Calculations on C3F3BrN2S3 in P21/m with HSE06+D3(BJ) yield a calculated bandgap energy of 2.51 eV.

Calculations on Ba1 O9 W7 in No. 123 (at the lattice parameters of BaNb<sub>7</sub>O<sub>9</sub>) with BEEF-vdW yield a mean density of states in a window of roughly ±0.4 eV centred on E<sub>F</sub> of 0.609 states/eV per atom.